Computed values

Mn<sub>2</sub>CaO<sub>4</sub> (Pnma, #62) was studied in r2SCAN+U shifted to the HSE06 gap, where its theoretical absorption onset energy minus bandgap equals 0.01 eV, its E<sub>onset</sub> (direct absorption, α = 10/μm) equals 3.19 eV, its α<sub>dir</sub>(589 nm) equals 2.2 per μm and its limiting efficiency of a 0.5-micrometre-thick solar cell based on the direct absorption spectrum equals 25.7 %. Within r2SCAN+rVV10 shifted to the HSE06 gap, K<sub>6</sub>Po<sub>2</sub>Se (Immm, #71) is found to have a theoretical absorption onset energy minus bandgap of 0.17 eV, an E<sub>onset</sub> (direct absorption, α = 10/μm) of 3.28 eV, an α<sub>dir</sub>(589 nm) of 0.00 per μm and a limiting efficiency of a 0.5-micrometre-thick solar cell based on the direct absorption spectrum of 11.7 %. Within r2SCAN+rVV10 shifted to the HSE06 gap, Np<sub>2</sub>RbCl<sub>6</sub> (P-1, #2) is found to have a theoretical absorption onset energy minus bandgap of 0.11 eV, an E<sub>onset</sub> (direct absorption, α = 10/μm) of 3.26 eV, an α<sub>dir</sub>(589 nm) of 0.00 per μm and a limiting efficiency of a 0.5-micrometre-thick solar cell based on the direct absorption spectrum of 11.5 %. K3AsSe4 (Pnma) was studied in r2SCAN+rVV10 shifted to the HSE06 gap, where its theoretical absorption onset energy minus bandgap equals 0.20 eV, its E<sub>onset</sub> (direct absorption, α = 10/μm) equals 2.63 eV, its α<sub>dir</sub>(589 nm) equals 0.00 per μm and its limiting efficiency of a 0.5-micrometre-thick solar cell based on the direct absorption spectrum equals 12.8 %. Within r2SCAN+U shifted to the HSE06 gap, CeSrO<sub>2</sub>I (Cmcm, #63) is found to have a theoretical absorption onset energy minus bandgap of 0.64 eV, an E<sub>onset</sub> (direct absorption, α = 10/μm) of 6.12 eV, an α<sub>dir</sub>(589 nm) of 0.00 per μm and a limiting efficiency of a 0.5-micrometre-thick solar cell based on the direct absorption spectrum of 5.1 %. Within r2SCAN+rVV10 shifted to the HSE06 gap, FeBa<sub>2</sub>Se<sub>3</sub> (Pnma, #62) is found to have a theoretical absorption onset energy minus bandgap of 0.00 eV, an E<sub>onset</sub> (direct absorption, α = 10/μm) of 2.53 eV, an α<sub>dir</sub>(589 nm) of 0.00 per μm and a limiting efficiency of a 0.5-micrometre-thick solar cell based on the direct absorption spectrum of 11.2 %. Within r2SCAN shifted to the HSE06 gap, AlLa<sub>2</sub>N<sub>3</sub> (C2/c, #15) is found to have a theoretical absorption onset energy minus bandgap of 0.23 eV, an E<sub>onset</sub> (direct absorption, α = 10/μm) of 3.23 eV, an α<sub>dir</sub>(589 nm) of 0.00 per μm and a limiting efficiency of a 0.5-micrometre-thick solar cell based on the direct absorption spectrum of 6.6 %. Within r2SCAN+rVV10 shifted to the HSE06 gap, InLaS<sub>2</sub> (R3m, #160) is found to have a theoretical absorption onset energy minus bandgap of 0.66 eV, an E<sub>onset</sub> (direct absorption, α = 10/μm) of 2.68 eV, an α<sub>dir</sub>(589 nm) of 0.00 per μm and a limiting efficiency of a 0.5-micrometre-thick solar cell based on the direct absorption spectrum of 7.4 %.